Calculated properties

half-Heusler ScPtSb (space group F-43m), -2% biaxial strain in the (110) plane; PBEsol; elastic strain energy 12.74 meV per atom; half-trace of the in-plane stress tensor (compression negative) -5.008 GPa
ordered Nb₀.₂Ta₀.₈ (space group I4/mmm); r²SCAN; calculated bandgap energy 0.00 eV